DFT results

Within DFT (PBEsol), ScHf$_2$Zr$_2$ (C2/m) is found to have a polycrystalline longitudinal sound velocity of 4.023 km s⁻¹, a transverse acoustic velocity v$_T$ in polycrystalline form of 2.093 km s⁻¹ and a Debye temperature derived from elastic moduli of 248.9 K.

Na$_5$CuSb$_2$ (R-3m) was studied in r2SCAN meta-GGA, where its conduction-band effective mass equals 0.49 m₀.

Within r2SCAN meta-GGA, Cu3SeF2 (Immm) is found to have a lowest ω$_{opt}$(Γ) (< 0 if imaginary) of -68.27 cm^-1.

Within MS-PBEl, chalcopyrite AgInTe$_2$ (uniaxial strain ∥ [110]: +2.25%) is found to have an E$_{strained}$ − E$_{unstrained}$ of 2.139 meV per atom and a uniaxial stress σ (positive in tension) of 0.920 GPa.